Task: estimate the HSE06 hybrid DFT result for Ge on Al's site next to interstitial O in α-Al2O3 (R-3c) (charge 0, spin 1/2, about C1 symmetry, nucleus: Al with 7 O at 1.87 to 2.12 Å, 2.01 Å from the atom with the most spin) (remark: this charge is never the stable one; the isotropic part lacks core polarization).
Answer: a_iso(²⁷Al) -28.5 MHz and ²⁷Al anisotropic hyperfine constant b (A∥ = a + 2b) -0.74 MHz

Task: estimate the DD-PBE0 on HSE06 geometries result for a complex of a Mg dopant on an Al site and a Ti dopant on an Al site in aluminium nitride (AlN) (charge +1, spin 1/2, about Cs symmetry, nucleus: Al with 4 N at 1.89 Å, 2.87 Å from the atom with the most spin) (remark: rough, as it's sensitive to the k-mesh; the isotropic part lacks core polarization).
Answer: a_iso(²⁷Al) 8.69 MHz and ²⁷Al anisotropic hyperfine constant b (A∥ = a + 2b) 0.45 MHz